monoclinic VAu2Sb (#12) / r2SCAN+rVV10 / mass per unit volume 12.27 g cm⁻³ / formation energy with respect to competing phases 85 meV per atom / cohesive energy (E_coh) 3.90 eV/atom / DOS at the Fermi level 0.27 per eV per atom
tetragonal GaHf2Sb3 (#115) / HSE / calculated bandgap energy 0.00 eV
Sc6MnNi (Aea2) / r²SCAN / formation energy per atom -0.01 eV/atom
orthorhombic Ga2SiS5 (#36) / r2SCAN+rVV10 / formation energy per atom -0.78 eV/atom
LiFe3Co3P4 (P-6m2), double counting: fixed, kelvin: 600 / PBEsol+DMFT at 600 K with a fixed double counting, paramagnetic / calculated paramagnetic-phase band gap from dynamical mean-field theory 0.0 eV / mass renormalisation factor within DMFT 1.70 / linear specific-heat coefficient γ (DMFT, per f.u.) 41.4 mJ/(mol K²) / largest dynamically screened local magnetic moment along a single axis in the paramagnetic phase (DMFT) 0.70 Bohr magnetons / largest DMFT instantaneous on-site magnetic moment (z component) 1.84 Bohr magnetons
Cr6SbSe5 (P-62m) / r2SCAN+rVV10 / formation energy per atom -0.57 eV/atom
(111) CsCl-type TcTi surface / r²SCAN / E_surf 2.88 J m⁻²
monoclinic CuO2 (copper peroxide) (#15) / r2SCAN+U / shear modulus G 45 GPa / Young modulus 122 GPa